Computed values

## WRu3 (Pm-3m)
DFT (PBE) results
bulk modulus: 315 GPa

## baddeleyite-type NbNO (P21/c), +3% biaxial strain in the (001) plane, other dimensions held
r2SCAN+rVV10 results
remark: doubtful
hole mass (harmonic mean over directions): 1.182 m_e

## TiCrN₂ (P-3m1), under 15 GPa
DFT (PBEsol) results
remark: doubtful
density of states within about 0.2 eV of the Fermi level: 0.470 states/eV per atom
mean Fermi velocity: 2.472 10⁵ m/s

## WSeTe, 2D sheet
DFT (PBE) results
remark: doubtful
ionization potential: 5.28 eV

## Li₂MnNiO₃ (P2₁2₁2₁)
PBE+U results
largest spin moment on one atom: 4.490 μB

## WVO₄ (Pmma), spin-restricted
RPBE results
density of states within about 0.4 eV of the Fermi level: 0.583 states/eV per atom

## ordered W₀.₇₅Mo₀.₂₅O₃ (P4)
HSE06@PBE results
calculated band gap: 2.35 eV

## LaTiNO₂ (Pmma)
MACE-MPA-0+D3(BJ) (machine-learned potential) results
formation energy: -2.89 eV/atom